Nb$_5$Mo$_4$Al (space group P4/mmm, #123), (110) slab, 9.1 Å thick film | DFT-r2SCAN | D(E) averaged from about 0.2 eV below to about 0.2 eV above E$_F$: 0.794 states/eV per atom
ordered Ta$_{0.5}$Nb$_{0.5}$Te$_4$ (space group P422, #89) | optB86b-vdW | mean atomic volume: 29.4 A^3/atom
Sc$_5$Cu$_4$Al (space group P4/mmm, #123), (110) slab, 9.1 Å thick film | r2SCAN+D3(BJ)-ATM | work function φ: 3.67 eV
GdHg, (110) slab, thickness ~13 Å, Lu replacing the outermost Gd atoms | DFT-HSE06 | work function φ: 3.76 eV
Zn$_2$Sn$_2$PBi$_2$Sb (space group P1, #1) | DFT (LDA) | D(E) averaged from about 0.4 eV below to about 0.4 eV above E$_F$: 0.100 states/eV per atom
CsYbS$_2$ (space group P6$_3$/mmc, #194), Se replacing S, 1 out of 16 | DFT-r2SCAN | ΔE$_{sub}$: 0.25 eV
Ca$_5$Cu$_2$Cd (space group I4/mcm, #140) | DFT (LDA) | D(E) averaged from about 0.4 eV below to about 0.4 eV above E$_F$: 0.715 states/eV per atom
SnGe$_4$SSe$_4$ (space group R3m, #160), (11-20) slab, 3.9 Å thick film | DFT-r2SCAN | E$_{surf}$: 0.20 J m⁻²
Pb$_7$S$_5$Se$_2$ (space group C2/m, #12), Sn replacing Pb (site 4 of 4), 1 out of 21 | DFT-HSE06 | ΔE$_{sub}$: 0.47 eV
Sc4AuGa3 (space group P4/mmm), (110) surface, 11.8 Å film | SOGGA | work function φ: 3.93 eV
SrCa$_2$Cu$_2$ (space group Cc, #9), neutral missing Ca atom (3-fold site), 30-atom simulation cell | DFT-HSE06 | D(E) averaged from about 0.4 eV below to about 0.4 eV above E$_F$: 0.539 states/eV per atom
Y$_2$ScAg (space group P4/mmm, #123) | SevenNet-0 (machine-learned potential) | C$_{44}$: 15.29 GPa | isotropic Poisson ratio (VRH): 0.395 | longitudinal acoustic velocity (polycrystalline average): 3.921 km/s | S-wave velocity of the polycrystalline material: 1.633 km/s | Debye characteristic temperature from elastic data: 183.0 K
Pb3SSe2 (space group P21/m), (010) surface, 8.5 Å film | DFT-PBEsol | ionization potential (IP): 4.65 eV
GaMoO$_4$F (space group P4/nmm, #129), (100) slab, 13.6 Å thick film | r2SCAN+rVV10 | calculated E$_g$: 3.50 eV
Bi$_5$Sb$_3$O$_{14}$ (space group P-1, #2) | DFT-PBEsol | E$_{form}$: -1.32 eV per atom
YNi4ZnSn2 (space group R-3m) | DFT-PBEsol | D(E) averaged from about 0.2 eV below to about 0.2 eV above E$_F$: 0.577 states/eV per atom | Voigt–Reuss–Hill shear modulus: 41.33 GPa | polycrystalline Young's modulus (Hill): 111.2 GPa | C$_{11}$: 209.1 GPa | C$_{12}$: 124.1 GPa | C$_{13}$: 83.64 GPa
gamma-Ti$_3$O$_5$, N replacing O (site 1 of 3), 1 out of 20 | DFT-r2SCAN | unit-cell edge length a: 10.08 Å | cell parameter along the b axis: 5.046 Å | c lattice constant: 7.174 Å | average nearest-neighbor distance at the 4-coordinate dopant site: 1.973 Å | ΔV$_{atom}$/V$_{atom}$: 0.023 %
TiSn$_3$S$_6$Se$_2$ (space group C2, #5), Sb replacing Se, 1 out of 4 | DFT-r2SCAN (remark: doubtful: the cells may differ in a second way, such as a distortion that only some of them made, so their differences needn't come from the stated change) | average nearest-neighbor distance at the 3-coordinate dopant site: 2.881 Å
V$_8$W (space group I4/mmm, #139), (101) slab, 5.7 Å thick film | r2SCAN+D3(BJ) | E$_{surf}$: 3.49 J m⁻²
GaGeSb (space group P-3m1, #164), neutral Sb antisite on the Ge site, 24-site supercell, all Δμ = 0 relative to the elemental phases | MS-B86bl (remark: doubtful: it includes the strain energy of another functional's geometry) | defect formation enthalpy ΔH$_f$: 0.71 eV
BaNbNiAs$_2$ (space group I-4m2, #119), P replacing As, 1 out of 10 | DFT-r2SCAN | D(E) averaged from about 0.4 eV below to about 0.4 eV above E$_F$: 0.650 states/eV per atom
SrMgC$_4$ (space group C2/m, #12) | DFT-PBEsol (remark: doubtful: the cell and its end members may not have kept one structure) | energy relative to the composition-weighted average of MgC$_2$ and SrC$_2$ in their C2/m forms: -1.330 meV atom⁻¹
B2 NpAs, (110) slab, 7.3 Å thick film | MS-PBEl (remark: doubtful: it includes the strain energy of another functional's geometry) | E$_{surf}$: 0.94 J m⁻²
ordered Hf$_{0.875}$Zr$_{0.125}$N (space group P-1, #2), S replacing N (site 3 of 4), 1 out of 16 | rev-vdW-DF2 (remark: doubtful: it includes the strain energy of another functional's geometry) | ΔE$_{sub}$: 3.09 eV
Ni7GaAs2 (space group I4/mmm), P substituting for As, 1 in 10 | DFT (LDA) (remark: doubtful: it includes the strain energy of another functional's geometry) | ΔE$_{sub}$: -1.09 eV
AlSe (space group R-3m, #166) | SCAN+rVV10 | calculated E$_g$: 1.45 eV
tetragonal CsAgCl$_2$, (100) slab, 5.0 Å thick film | MGGAC | ionization potential (IP): 6.04 eV
MoPd$_3$ (space group I4/mmm, #139) | MEAM (force field) | K$_0$: 214 GPa
Sc3FeC4 (space group Immm) | r2SCAN+rVV10 | magnetic moment per atom: 0.22 μB/atom
Mg$_{12}$W$_6$O$_{29}$N (space group Cm, #8) | optB86b-vdW | largest single-site spin moment (m$_{max}$): 0.496 Bohr magnetons
Pb$_5$SnS$_5$Te (space group P3m1, #156), neutral Li at an interstitial site, 36-site supercell, all Δμ = 0 relative to the elemental phases | DFT (LDA) (remark: doubtful: it includes the strain energy of another functional's geometry) | defect formation enthalpy ΔH$_f$: -1.08 eV
HfTaNbC$_3$ (space group P3m1, #156), neutral missing Ta atom (site 1 of 2), 48-atom simulation cell | DFT-r2SCAN | D(E) averaged from about 0.4 eV below to about 0.4 eV above E$_F$: 0.360 states/eV per atom